Simulation summary

* TaNbP2 in Pmm2, biaxial ε_∥ = -1.5%, (010) plane: r²SCAN longest distance from Ta to its first shell of neighbours 2.529 Å, strain normal to the (010) plane 1.244 %